{"formula": "Co(iPr-dad)2 adsorbed on Al/Co-terminated CoAl(110)", "case": "iPr-dad: 1,4-diisopropyl-1,4-diazabutadiene", "xc": "rev-vdW-DF2", "remark": "this method missed its lab check on binding energies", "adsorption Gibbs free energy ΔG_ads(T, p) at T = 200 °C and p = 10 Pa, harmonic approximation [eV]": -0.27, "adsorption Gibbs free energy ΔG_ads(T, p) at T = 300 °C and p = 10 Pa, harmonic approximation [eV]": 0.12, "adsorption Gibbs free energy ΔG_ads(T, p) at T = 400 °C and p = 10 Pa, harmonic approximation [eV]": 0.50}